{"compound": "CsRbO2Cl", "space_group": "Cm", "method": "GGA-PBEsol", "remark": "doubtful: the average over energy may be far from the value at the Fermi level itself, and can even change the other way", "DOS within ~0.4 eV of E_F [states/eV per atom]": 1.062}